DFT results

DFT-PBEsol run on Ge5Si7 [R3, no. 146] finished: compression modulus = 84 GPa
r²SCAN+D3(BJ) run on Hg3Zn3Se3TeS2 [P31m] finished: compression modulus = 59 GPa
DFT-PBE run on YAl5N6 [C2/m] finished: compression modulus = 216 GPa
MACE-MPA-0 (machine-learned potential) run on Nb2AsPO10 [P-4m2, no. 115] finished: compression modulus = 87 GPa
MACE-MPA-0 (machine-learned potential) run on Zn12SeSTe10 [P1] finished: compression modulus = 47 GPa
PET-MAD-S 1.6 (machine-learned potential) run on BaSr2CdGe4Si [Cm, no. 8] finished: compression modulus = 45 GPa
PET-OMat-S (machine-learned potential) run on SrCa2AsBr3 [P4/mmm] finished: compression modulus = 32 GPa
MACE-MPA-0 (machine-learned potential) run on SnGeSi2O8 [P1, no. 1] finished: compression modulus = 37 GPa
PET-OMat-S (machine-learned potential) run on Sn4Hf3GeN8 [Pm, no. 6] finished: compression modulus = 79 GPa
PBEsol+D3(BJ) run on zinc oxide (ZnO) [F-43m, no. 216] finished: compression modulus = 157 GPa; vs experiment: ZnO (wurtzite, P63mc): bulk modulus = 139 GPa
DFT-PBEsol run on K2AlInTe4 [I-42m] finished: compression modulus = 20 GPa
EAM (force field) run on TiW4 [R-3m] finished: compression modulus = 239 GPa
PET-OMAD-S (machine-learned potential) run on PdSeS [Pca21, no. 29] finished: compression modulus = 38 GPa
DFT-PBE run on scandium indium aluminum oxide (ScInAl2O6) [R3, no. 146] finished: compression modulus = 173 GPa
DFT-r2SCAN run on ordered GaP0.5Sb0.5 [C2, no. 5] finished: compression modulus = 67 GPa
EAM (force field) run on Pd-Ni compound PdNi2 [P-3m1, no. 164] finished: compression modulus = 144 GPa